rev-vdW-DF2 run on Ge7Si (space group Pm), Al substituting for Ge (site 7 of 7), 1 in 28 (remark: doubtful: it includes the strain energy of another functional's geometry) finished: substitution energy = 0.08 eV
optB86b-vdW run on Ge11Si5 (space group P3m1), neutral Ge vacancy (site 11 of 11), 48-atom cell, Si-rich (remark: doubtful: it includes the strain energy of another functional's geometry) finished: defect formation energy = 1.53 eV